We ran RPBE on trigonal AlRhRu in #156 and found that its density of states N(E) averaged over approximately E$_F$ ± 0.2 eV is 0.688 states/eV per atom and its average Fermi velocity is 3.828 10⁵ m/s.
When trigonal Bi$_2$SnSb$_2$Te$_7$ in #156 is calculated with GLLB-SC, the hole effective mass m$_h$* harmonically averaged over directions is 0.069 mₑ.